Mo1 Ta1 W6 (Cmmm, #65), Pb_Mo, 1 in 4 by DFT-r2SCAN → a 6.381 angstrom, b-axis lattice constant 9.032 angstrom, lattice constant c 4.520 angstrom, mean distance between the dopant and its 8 nearest neighbours 2.841 angstrom, lattice volume change on a per-atom basis 1.231 %
Bi1 Mg5 (R32, #155) by DFT-r2SCAN → a 5.566 angstrom, lattice constant c 16.00 angstrom, calculated density 3.835 g cm⁻³, mean nearest-neighbour distance 3.205 angstrom, minimum interatomic distance 3.197 angstrom